1. α-cristobalite SiO2(101) with 4.9 single silanols per nm², surface O atom (bonded to Si, and to B of the adsorbate; 0.3 Å below the adsorbate-free surface's top heavy atom) beside the adsorbed product of the step O-H* + BCl3 → O-BCl2* + HCl, coverage 0.61 per nm²: r2SCAN on r2SCAN+rVV10 geometries (remark: the product may have lower forms) Bader effective charge of oxygen in the ground state -1.61 e, Bader charge on O in the core-hole state, including the charge of the hole -0.92 e
2. amorphous Al<sub>2</sub>O<sub>3</sub> with 7.2 OH groups/nm², surface O atom (bonded to H and 2 Al; donating an H bond to O; 2.5 Å below the adsorbate-free surface's top heavy atom) beside intact adsorbed BF3, surface concentration Γ = 0.90 nm⁻²: r2SCAN on r2SCAN+rVV10 geometries (remark: one small patch, and a learned potential made the glass; the surface is metastable, as it has a lower form; a bond of the surface opens) Bader effective charge of oxygen in the ground state -1.57 e, Bader charge on O in the core-hole state, including the charge of the hole -0.92 e
3. (-111)-oriented monoclinic HfO<sub>2</sub> after surface hydroxylation (2.3 × 10¹⁴ terminal and 2.3 × 10¹⁴ bridging OH groups/cm²), surface O atom (bonded to 3 Hf, and to Mo of the adsorbate; 1.1 Å below the adsorbate-free surface's top heavy atom) beside intact adsorbed MoO2Cl2, surface concentration Γ = 0.76 nm⁻²: r2SCAN on r2SCAN+rVV10 geometries Bader effective charge of oxygen in the ground state -1.28 e, Bader charge on O in the core-hole state, including the charge of the hole -0.81 e